At the PW91 level, Cd replacing In (site 1 of 2) in ordered In$_{0.5}$Ga$_{0.5}$P [#160] (substitution level 1/8) (remark: doubtful) shows a net μ$_{spin}$ per cell of 0.000 μ_B and a largest local spin magnetic moment μ$_{spin}$ of 0.000 μ_B.